Calculated properties

Ru2PtNiAl4 (P4mm) | WC | electronic density of states near the Fermi level (within about 0.2 eV) 0.438 states/eV per atom